- Sr2GaSbO6 in Fm-3m, +2% biaxial strain in the (110) plane: PBEsol conduction-band effective mass 0.17 m_0
- orthorhombic CsRbPt3S4 (cesium rubidium platinum sulfide) in Cmmm: r²SCAN conduction-band effective mass 1.01 m_0
- 2H-WS2 in P63/mmc: rVV10 conduction-band effective mass 0.56 m_0
- wurtzite AlSb: MS2 (remark: doubtful) conduction-band effective mass 0.30 m_0 [experimental value: AlSb (zincblende, F-43m): electron mass 0.39 m_e]
- tetragonal CaSrTi2O6 (calcium strontium titanium oxide) in P4mm: revPBE conduction-band effective mass 0.62 m_0
- GeSi4C5 in Imm2: GFN1-xTB (tight binding) conduction-band effective mass 0.40 m_0
- rhombohedral ScLuAl2O6 (scandium lutetium aluminum oxide) in R3, in the unit cell of ScGaAl2O6: PBEsol conduction-band effective mass 2.50 m_0
- Bi3SbSe3Te3 in Pm: PBE+D3(BJ) conduction-band effective mass 0.11 m_0